DFT results

InGaZnO4 in the amorphous state, O atom (bonded to 1 In and 2 Ga; 3.01 Å from the defect) at an O vacancy (charge +2; the missing O was bonded to 3 In and 1 Ga; nearest metals In at 2.2 Å, Ga at 2.2 Å, In at 2.4 Å, In at 2.9 Å and Zn at 3.5 Å)
functional: r²SCAN
remark: not checked against measurements; a learned potential made the glass; without the cell's charged background, about 0.2 eV higher per unit of positive charge; with the core hole its sign may differ
O 1s binding energy shift in the initial-state approximation, relative to the O mean in the pristine film: 0.27 eV
initial-state O 1s core-level binding energy shift relative to the same atom in the defect-free structure: 0.12 eV